{"formula": "clean surface of InGaZnO₄ in the amorphous phase", "case": "surface Zn atom (bonded to 3 O, and to Cl of the adsorbate; 0.8 Å below the adsorbate-free surface's top heavy atom; one of 2 alike) beside reacted Cl2 (split into Cl (on Zn) and Cl (on O and Zn)), coverage = 0.86/nm2", "xc": "HSE06 ΔSCF on r2SCAN+rVV10 geometries", "remark": "its lab check passed, but had no case like this; one small patch, and a learned potential made the glass; its calibration, in a metal, may not carry over; other products may be lower", "Zn 2p3/2 core ionization energy (relative to the vacuum level of the surface with no adsorbate, calibrated using one experimental peak) [eV]": 1028.14}
{"formula": "hydroxyl-covered wurtzite-type ZnO(0001) bearing 5.6 bridge-bonded OH groups per square nanometer", "case": "surface Zn atom (bonded to 5 O; 1.1 Å below the surface's top heavy atom; one of 6 alike)", "xc": "HSE06 ΔSCF on r2SCAN+rVV10 geometries", "remark": "the slab has an unscreened polarization field; its calibration, in a metal, may not carry over", "Zn 2p3/2 binding energy (referenced to the vacuum level, calibrated to one measured line) [eV]": 1024.61}